Simulation summary

When the reaction SiH2Cl2(g) → SiH2Cl* + Cl* (dissociative adsorption; SiH2Cl goes to the Ge atom and Cl to the Si atom) at two bonded surface atoms (bare Si and bare Ge) on H-covered Si(110) surface, apart from the reacting sites (periodic surface cell, 1.25 nm²) is calculated with r2SCAN+rVV10, the transition-state interatomic distance of the Si–Ge bond made in the reaction is 2.82 Å, the transition-state interatomic distance of the Cl–Si bond made in the reaction is 2.31 Å, the d(Si–Cl) at the TS (bond cleaved) is 2.27 Å and the lower limit of the transition-state imaginary frequency is 74 cm-1.